Simulation summary

Task: estimate the r²SCAN with semicore states result for an O atom (bonded to 1 In, 1 Ga and 2 Zn at 1.91 to 2.19 Å) in amorphous InGaZnO4 (cooled at 270 K/ps) (defect-free, quenched sample 2) (remark: such values missed their lab check; a learned potential made the glass).
Answer: quadrupole coupling C_Q of ¹⁷O -2.38 MHz